DFT results

beta-HfNI, atomically thin sheet, 3-layer slab | r²SCAN | ionization energy 5.23 eV
trigonal SnSSe in P3m1, trigonal, atomically thin sheet, 3-layer slab | DFT-LDA (remark: doubtful) | ionization energy 6.04 eV
reidite-type HfSiO$_4$(001) surface, 10.5 Å slab | HSE06@PBE | ionization energy 8.76 eV
CuTe2Cl in P21/c, sheet, 2 layers | DFT-LDA | ionization energy 5.31 eV
orthorhombic InCl(001) surface in Cmcm, orthorhombic, 6.8 Å slab | GGA-PBEsol | ionization energy 5.23 eV
rhombohedral Al$_2$Ga$_3$P$_3$As$_2$(11$\bar{2}$0) surface in R3m, rhombohedral, 3.9 Å slab | GGA-PBE | ionization energy 5.71 eV
monoclinic ZrHf$_2$S$_4$Se$_2$ in C2/m, monoclinic, atomically thin sheet, 2-layer slab | HSE06@PBE | ionization energy 6.46 eV
monoclinic ZnSiO$_3$(100) surface in C2/m, monoclinic, 11.8 Å slab | GGA-PBEsol | ionization energy 6.42 eV
orthorhombic CsCNS(100) surface in Pnma, orthorhombic, 8.2 Å slab | TPSS | ionization energy 5.49 eV
chalcopyrite GaCuSe$_2$(110) surface, 5.9 Å slab | GGA-PBE | ionization energy 5.28 eV
rock-salt PbSe in Fm-3m, (110) surface, 4.4 Å film | DFT-LDA | ionization energy 4.96 eV
orthorhombic AlGa$_2$PAs$_2$(010) surface in Imm2, orthorhombic, 5.9 Å slab | HSE06@PBE | ionization energy 5.78 eV
cubic K2SiF6 in Fm-3m, (110) surface, 11.4 Å film | r²SCAN | ionization energy 8.75 eV
monoclinic CuP$_2$(001) surface in P2$_1$/c, monoclinic, 13.9 Å slab | PBE+D3(BJ) | ionization energy 5.33 eV
CuPt-ordered Ga2PAs in R3m, (11-20) surface, 4.0 Å film | WC | ionization energy 5.46 eV
KYF4, (11-20) film, about 8 Å thick (on the ordered crystal's own axes), with Cs for the outermost K | DFT-LDA | ionization energy 7.69 eV